Calculated properties

crystal	space group	case	theory	result
PdCu2	I4/mmm	(001) surface, 13.4 Å film	r²SCAN	surface energy 1.86 J/m²
Ga3N2P	Imm2, #44	(100)-oriented surface, 10.2 Å thick	HSE06	mean distance to the nearest neighbour 1.984 Å; distance between the film's outermost nuclei 9.576 Å; shortest distance between two atoms 1.856 Å
ZrSnS3Se	Pmn2_1, #31	point defect Ga_Sn, 1 in every 4 substituted	r2SCAN+D3(BJ)	substitution energy 0.65 eV
CaLaPTe	R3m, #160	-	LDA	mean electron mass 0.35 electron masses